r²SCAN+rVV10 gives PuTe3 (space group Cmcm) (remark: metallic, and in good metals electrons carry most of the heat) a bulk over shear modulus of 1.86, a longitudinal sound speed of 2.99 km/s, a transverse sound speed of 1.68 km/s, a mean sound speed of 1.87 km/s, a Debye temperature of 178 K and a minimum lattice thermal conductivity of 0.36 W/(m K). r2SCAN predicts that the W-Mo compound W5Mo (space group Cmmm) (remark: metallic, and in good metals electrons carry most of the heat) has a bulk over shear modulus of 2.01, a longitudinal sound speed of 5.42 km/s, a transverse sound speed of 2.97 km/s, a mean sound speed of 3.31 km/s, a Debye temperature of 392 K and a minimum lattice thermal conductivity of 1.0 W/(m K).